Simulation summary

We ran r2SCAN+rVV10 on RbAgHfTe3 in P21/m and found that its average Bader volume per Rb atom is 28.5 Å³, its average Bader volume per Ag atom is 21.2 Å³, its average Bader volume per Hf atom is 15.1 Å³ and its average Bader volume per Te atom is 41.9 Å³.
When C4H5DyN2O7S in No. 14 is calculated with r2SCAN+rVV10, the average Bader volume per Dy atom is 13.0 Å³, the average Bader volume per C atom is 7.8 Å³, the average Bader volume per O atom is 15.6 Å³, the average Bader volume per N atom is 13.7 Å³, the average Bader volume per H atom is 3.4 Å³ and the average Bader volume per S atom is 3.5 Å³.
When Ga$_{2}$La$_{2}$YZn$_{2}$ in #166 is calculated with DFT (r2SCAN), the average Bader volume per La atom is 26.4 Å³, the average Bader volume per Y atom is 16.9 Å³, the average Bader volume per Zn atom is 20.4 Å³ and the average Bader volume per Ga atom is 23.7 Å³.
When Ag$_{3}$Au$_{6}$Pd$_{2}$ in #12 is calculated with DFT (r2SCAN), the average Bader volume per Pd atom is 15.8 Å³, the average Bader volume per Ag atom is 15.3 Å³ and the average Bader volume per Au atom is 18.1 Å³.
When Ca$_{2}$PtSi$_{2}$ in #12 is calculated with DFT (r2SCAN), the average Bader volume per Ca atom is 13.7 Å³, the average Bader volume per Pt atom is 27.5 Å³ and the average Bader volume per Si atom is 24.2 Å³.
When CoLuO$_{3}$ perovskite in #62 is calculated with r2SCAN+U, the average Bader volume per Lu atom is 11.0 Å³, the average Bader volume per Co atom is 7.1 Å³ and the average Bader volume per O atom is 10.5 Å³.
We ran DFT (r2SCAN) on S$_{2}$Sc$_{4}$Zn in #63 and found that its average Bader volume per Sc atom is 13.5 Å³, its average Bader volume per Zn atom is 33.3 Å³ and its average Bader volume per S atom is 24.9 Å³.
When AgLa$_{5}$Zn$_{4}$ in #123 is calculated with DFT (r2SCAN), the average Bader volume per La atom is 25.6 Å³, the average Bader volume per Ag atom is 30.4 Å³ and the average Bader volume per Zn atom is 27.1 Å³.
We ran DFT (r2SCAN) on Ca2BiHfO6 in R3 and found that its average Bader volume per Ca atom is 12.1 Å³, its average Bader volume per Bi atom is 15.8 Å³, its average Bader volume per Hf atom is 10.2 Å³ and its average Bader volume per O atom is 14.9 Å³.
When Nowotny–Juza AsLiZn is calculated with DFT (r2SCAN), the average Bader volume per Li atom is 3.5 Å³, the average Bader volume per Zn atom is 16.6 Å³ and the average Bader volume per As atom is 31.4 Å³.
We ran r2SCAN+rVV10 on RbTlOsCl6 in C2 and found that its average Bader volume per Rb atom is 28.1 Å³, its average Bader volume per Tl atom is 32.9 Å³, its average Bader volume per Os atom is 13.8 Å³ and its average Bader volume per Cl atom is 30.5 Å³.
When Ir$_{4}$LiZr$_{3}$ in #139 is calculated with DFT (r2SCAN), the average Bader volume per Li atom is 3.1 Å³, the average Bader volume per Zr atom is 12.1 Å³ and the average Bader volume per Ir atom is 23.4 Å³.